Ra3Pb6Te2Se7 [#162], (10-12) face
functional: r2SCAN+rVV10
surface formation energy: 0.5 J/m²